Computed values

[r²SCAN+rVV10] Ba₂MgSbAs in Cmc2₁, no. 36: CBM effective mass = 0.40 m0